## PdAg2F5 (space group C2/c)
GGA-PBEsol results
calculated energy band gap: 0.0 eV